compound, system, theory, net spin on all the H atoms [electrons], net spin on all the Hf atoms [electrons], net spin on all the O atoms [electrons]
baddeleyite-type hafnia, "V(O)–H(i) pair, q = -2, S = 1/2, 4-fold coordinated O site with a mean Hf–O distance of 2.20 Å, approximate C1 symmetry", r²SCAN on HSE06 geometries, 0.01, 0.69, 0.29